Calculated properties

When tetragonal Au$_{3}$SiTe$_{4}$ [I$\bar{4}$2m] is calculated with DFT (PBEsol) (remark: doubtful), the ΔH$_{f}$ is 0.00 eV per atom.
We ran DFT (PBEsol) on orthorhombic ordered Sn$_{0.5}$Si$_{0.5}$C [Pmm2] and found that its ΔH$_{f}$ is 0.70 eV per atom.
We ran rev-vdW-DF2 on trigonal IrSn$_{4}$ [P3$_{1}$21] (remark: doubtful: it includes the strain energy of another functional's geometry) and found that its ΔH$_{f}$ is -0.23 eV per atom.
We ran DFT-LDA on LiMnO4 [Cmcm] (remark: doubtful: it includes the strain energy of another functional's geometry) and found that its ΔH$_{f}$ is -1.72 eV per atom.